TlTbSe2 (R-3m, No. 166) (absolute temperature 600 K) was studied in r²SCAN+rVV10, where its lattice thermal conductivity equals 0.75 W/mK, its lattice thermal conductivity without isotope scattering equals 0.75 W/mK, its κ_lat (grain size 100 nm) equals 0.63 W/mK, its thermal diffusivity due to phonons equals 0.52 mm²/s, its constant-volume volumetric heat capacity ρc_v equals 1.44 MJ/(m³ K) and its anharmonic phonon linewidth as a percentage of phonon frequency (weighted by heat capacity) equals 6.7. Within r2SCAN, ZnBe3Se4 (P-43m, No. 215) (absolute temperature 300 K) is found to have a lattice thermal conductivity of 29 W/mK, a lattice thermal conductivity without isotope scattering of 33 W/mK, a κ_lat (grain size 100 nm) of 11 W/mK, a thermal diffusivity due to phonons of 15 mm²/s, a constant-volume volumetric heat capacity ρc_v of 1.88 MJ/(m³ K) and an anharmonic phonon linewidth as a percentage of phonon frequency (weighted by heat capacity) of 0.50. Within r2SCAN, SrAlON (Pca21) (at 300 K) is found to have a lattice thermal conductivity of 3.6 W/mK, a lattice thermal conductivity without isotope scattering of 3.7 W/mK, a κ_lat (grain size 100 nm) of 2.8 W/mK, a thermal diffusivity due to phonons of 1.7 mm²/s, a constant-volume volumetric heat capacity ρc_v of 2.17 MJ/(m³ K) and an anharmonic phonon linewidth as a percentage of phonon frequency (weighted by heat capacity) of 2.9. Cu2NiO3 (Pmmn, No. 59) (absolute temperature 300 K) was studied in r²SCAN+U, where its lattice thermal conductivity equals 19 W/mK, its lattice thermal conductivity without isotope scattering equals 20 W/mK, its κ_lat (grain size 100 nm) equals 9.5 W/mK, its thermal diffusivity due to phonons equals 5.7 mm²/s, its constant-volume volumetric heat capacity ρc_v equals 3.43 MJ/(m³ K) and its anharmonic phonon linewidth as a percentage of phonon frequency (weighted by heat capacity) equals 1.6. Within r2SCAN, 1:2 ordered perovskite Ba3MgTa2O9 (absolute temperature 300 K) is found to have a lattice thermal conductivity of 6.1 W/mK, a lattice thermal conductivity without isotope scattering of 6.1 W/mK, a κ_lat (grain size 100 nm) of 4.3 W/mK, a thermal diffusivity due to phonons of 2.5 mm²/s, a constant-volume volumetric heat capacity ρc_v of 2.44 MJ/(m³ K) and an anharmonic phonon linewidth as a percentage of phonon frequency (weighted by heat capacity) of 1.6. Within r2SCAN, Li2CuSb (F-43m) (at 300 K) is found to have a lattice thermal conductivity of 3.9 W/mK, a lattice thermal conductivity without isotope scattering of 3.9 W/mK, a κ_lat (grain size 100 nm) of 3.3 W/mK, a thermal diffusivity due to phonons of 1.6 mm²/s, a constant-volume volumetric heat capacity ρc_v of 2.40 MJ/(m³ K) and an anharmonic phonon linewidth as a percentage of phonon frequency (weighted by heat capacity) of 3.1. BaLaAgS3 (Pnma, No. 62) (absolute temperature 300 K) was studied in r²SCAN+rVV10, where its κ_lat (a axis) equals 1.2 W/mK, its lattice thermal conductivity along the b axis equals 2.6 W/mK and its κ_lat (c axis) equals 1.2 W/mK. ramsdellite MnO2 (Pnma) (at 300 K) was studied in r²SCAN+U, where its κ_lat (a axis) equals 44 W/mK, its lattice thermal conductivity along the b axis equals 110 W/mK and its κ_lat (c axis) equals 39 W/mK. In the lab, MnO2 (phase not stated) shows a thermal conductivity of 7.234 W/(m K) (298 K). In the lab, MnO2 (α, I4/m) shows a thermal conductivity of 0.65 W/(m K) (300 K, n-type, hydrothermally synthesized sample).